First-principles data

With HSE06, we obtain for GaSiO₃ (P3̄1m, #162) a computed VBM–CBM gap of 5.49 eV.